DFT results

We ran optB88-vdW//rev-vdW-DF2 on dissociation of H from adsorbed SiHOC(CH3)(CHC(CH3)(O)), leaving SiOC(CH3)(CHC(CH3)(O))* with H* also adsorbed, at Mo(321) (remark: not checked against measurements) and found that its reaction energy for separately adsorbed reactants and products is -0.69 eV.
When the reaction Ir(Cp)* → Ir* + (Cp)* on Ir(111) is calculated with r2SCAN+rVV10//rev-vdW-DF2 (remark: this method puts whole depositions too far uphill), the reaction energy for separately adsorbed reactants and products is 0.58 eV.
We ran rev-vdW-DF2//r2SCAN+rVV10 on the reaction Ru(tmm)(CO)3 → Ru(tmm)(CO)3* (between the inhibitors; Ru(tmm)(CO)3 = tricarbonyl(trimethylenemethane)ruthenium) at a full inhibitor layer of thiophene (bound by thiophene → C4H4S*; 2.5 per nm²), less one molecule per cell, on clean Ru(0001) surface (supercell area of 1.57 nm²) (remark: not checked against measurements) and found that its ΔEr for forming the adsorbed products from the non-interacting reactants is -1.43 eV.
We ran rev-vdW-DF2 on the elementary step H2(ads) + F(ads) → HF(ads) + H(ads) on Rh(111) (remark: not checked against measurements) and found that its reaction energy for separately adsorbed reactants and products is -0.36 eV.
When the reaction RuCpEt(CO)2 → Ru(C5H5)Et(CO)* + CO (RuCpEt(CO)2 = dicarbonyl(cyclopentadienyl)(ethyl)ruthenium) on methylated a-SiO2 (SiOCH model) with 2.8 Si-CH3 and 1.4 OH per nm² (supercell area of 1.45 nm²) is calculated with r2SCAN+rVV10 (remark: not checked against measurements; one patch of a glass that a learned potential made; the slab may have a lower form), the ΔEr for forming the adsorbed products from the non-interacting reactants is 1.26 eV, the E(separated products) − E(separated reactants) is 1.57 eV and the by-product desorption energy is 0.31 eV.
When the surface reaction cyclo[C(CH2CH3)(SiH2)CHCHCHCH]* → cyclo[C(CH2CH3)(SiH)CHCHCHCH]* + H* on a δ-Ni2Si(100) surface terminated by Ni (axes chosen so that b < a < c) is calculated with optB88-vdW//rev-vdW-DF2 (remark: not checked against measurements), the reaction energy for separately adsorbed reactants and products is 0.09 eV.